Computed values

AgZr2TeO8 [C2/m] by r2SCAN -> bulk modulus 190 GPa
TaNb2Zn [P4mm] by r2SCAN -> field gradient Vzz (Ta) 8.30 ×10²¹ V/m², field gradient's asymmetry (Ta) 0.00, quadrupole coupling size (Ta) 636 MHz, highest NQR line (Ta) 136 MHz, field gradient Vzz (Zn) -2.50 ×10²¹ V/m², field gradient's asymmetry (Zn) 0.00
CaRu2GaP (calcium ruthenium gallium phosphide) [I4mm] by r2SCAN -> volume 17.0 Å³ per atom
intermetallic Ta12Cr [R-3m] by r2SCAN -> reflectance (450 nm) 56 %, reflectance (550 nm) 60 %, reflectance (633 nm) 63 %, reflectance (650 nm) 63 %